DFT results

## hexagonal GeW2AsSe4 (space group P-6)
DFT-r2SCAN results
ΔE_f: -0.46 eV atom⁻¹

## tetragonal Mg2TiO4 (magnesium orthotitanate) (space group P4_122), (110) face
DFT-PBEsol results
surface formation energy: 1.13 J/m²

## monoclinic TaS2Cl2 (space group C2/m)
G0W0@r2SCAN (with r2SCAN's spin-orbit coupling added) results
calculated min. direct gap (G0W0, incl. SOC): 3.06 eV
calculated difference between the direct and fundamental band gaps (G0W0+SOC): 0.02 eV

## tetragonal Pb15NiS32 (space group I4), (001) face, spin-unpolarized
DFT-r2SCAN results
remark: may be polar
surface formation energy: 0.32 J/m²

## Sb15IF48 (space group Cm), no spin
optB86b-vdW results
atomic volume: 15.9 A^3/atom

## triclinic Mg3Zn8GaTe12 (space group P1)
HSEsol results
calculated electronic band gap E_g with SOC included: 1.30 eV
density: 5.18 g/cm3
energy relative to competing phases: 49 meV per atom

## rhombohedral Nd12ScMg45 (space group R3m), H interstitial (H_{i})
DFT-r2SCAN results
remark: 4f moments left out
E_b of one added H atom: 1.21 eV
excess volume of the cell with one added H atom over the pristine cell: 0.8 Å³
H-induced change in net cell magnetic moment (one atom added): 1.28 μ_B

## orthorhombic YTaSb2O7 (space group C222_1)
DFT-HSE06 results
calculated band gap: 3.23 eV

## tetragonal Ba2CuWO6 (space group I4/mmm)
DFT-r2SCAN results
density: 7.61 g/cm3
energy relative to competing phases: 12 meV per atom
energy of cohesion: 5.80 eV atom⁻¹

## tetragonal VS (vanadium monosulfide) (space group P4_2/mcm)
r2SCAN+rVV10 results
maximum local moment m_max: 2.36 μ_B
μ_0M_s: 0.00 T
energy of the lowest non-ferromagnetic order relative to the ferromagnetic state: -199 meV per magnetic atom

## Sc4Zr9S24 (space group C2/m), (021) surface
r2SCAN+rVV10 results
surface formation energy: 0.56 J/m²

## Pd30Zn4As (space group Amm2)
DFT-r2SCAN results
density: 11.21 g/cm3
energy relative to competing phases: 41 meV per atom
energy of cohesion: 3.94 eV atom⁻¹
total DOS at the Fermi energy: 1.04 per eV per atom

## Co3Sn4 (space group C2/m)
DFT-r2SCAN results
density: 8.61 g/cm3
energy relative to competing phases: 73 meV per atom
energy of cohesion: 3.78 eV atom⁻¹
total DOS at the Fermi energy: 0.48 per eV per atom

## cubic Co2ZrIn (space group Fm-3m), (331) face
DFT-r2SCAN results
surface formation energy: 2.15 J/m²

## KTlTiO3 (space group P21/m)
DFT-HSE06 results
calculated band gap: 2.63 eV

## Ni18ThO20 (space group P4/nmm)
r2SCAN+U results
ΔE_f: -1.44 eV atom⁻¹